Simulation summary

Hf2TaVCr8 in P-4m2 by DFT (PBEsol) => B_0 228 GPa
Ge1 Ru2 Si1 Y1 in I4mm by SevenNet-0 (machine-learned potential) => B_0 140 GPa
Ti4RuPd in P4/mmm by MACE-MPA-0 (machine-learned potential) => B_0 168 GPa
As1 Au1 Pb1 in P213 by r2SCAN meta-GGA => B_0 73 GPa
Bi2 Cs2 Pt1 in Cmcm, fixed Cs2PtSb2 cell by r2SCAN meta-GGA => B_0 18 GPa
Ag1 Ta3 in Pm-3n by SevenNet-0 (machine-learned potential) => B_0 171 GPa
ZnIn2SnAs4 in I-42m by DFT (PBEsol) => B_0 58 GPa
Ba4 Cu1 Li3 Pd4 Zn4 in R3m by r2SCAN meta-GGA => B_0 42 GPa
Cu3 Ga2 Pt3 in Pmmm by DFT (PBEsol) => B_0 201 GPa
CsCl-type magnesium monoxide, at 4 gigapascals by AFQMC => B_0 168 GPa; vs expt.: MgO (magnesiowustite) at ambient pressure: bulk modulus = 160 GPa (isothermal)
Cr1 Hf1 Ti1 in Imma by MACE-MPA-0 (machine-learned potential) => B_0 138 GPa
Ge1 Ir1 Te4 in P2/m by r²SCAN+rVV10 => B_0 61 GPa
Au8AgPb2 in C2/m by PET-OMAD-S (machine-learned potential) => B_0 94 GPa
Cu1 V4 in Fmmm, at 12 gigapascals by MACE-MPA-0 (machine-learned potential) => B_0 229 GPa
Al1 Cu6 Ni1 in P4/mmm by EAM (force field) => B_0 94 GPa
Co1 Ru7 in Fm-3m by SevenNet-0 (machine-learned potential) => B_0 271 GPa
Ba1 O7 Ti2 Zr1 in C2 by DFT (PBEsol) => B_0 93 GPa
Ir7Ag in Fm-3m by DFT (PBEsol) => B_0 344 GPa
Bi1 O8 Sb1 Tl2 in Immm by MACE-MPA-0 (machine-learned potential) (remark: doubtful: the cell is unstable against strain in DFT) => B_0 100 GPa
Pb3Sn2ZnS6 in C2/m by r2SCAN meta-GGA => B_0 36 GPa
NTe in Cmcm, started as P21/c by rev-vdW-DF2 => B_0 39 GPa
Cr1 N3 V1 Zr1 in P3m1 by DFT-LDA => B_0 300 GPa
RbZn4P3 in R-3m, on the lattice of KZn4P3 by MACE-MPA-0 (machine-learned potential) => B_0 51 GPa
CdBe4S3Te2 in Imm2 by DFT (PBEsol) => B_0 72 GPa
VMoP2 in P63/mmc, on the lattice of MnMoP2 by PET-OMat-S (machine-learned potential) => B_0 209 GPa
Cd4HgS4Te in Cm by Stillinger-Weber (force field) => B_0 58 GPa
F4 K2 O2 Te1 in I4/m by r2SCAN meta-GGA => B_0 19 GPa
Mg3 Se4 Te2 Zn3 in P3m1, fixed Mg3Cd3Se4Te2 cell by DFT (PBEsol) => B_0 30 GPa
Nb10 Si7 in P-31m by HSE06 hybrid DFT => B_0 207 GPa
Al5 Ru1 U1 in P4/mmm by DFT (PBEsol) (remark: not the ground state) => B_0 114 GPa
Al4 Ga2 Hg1 La1 in P4/mmm by r2SCAN meta-GGA => B_0 76 GPa
Al1 Hf2 Nb1 in Cmcm by r2SCAN meta-GGA => B_0 127 GPa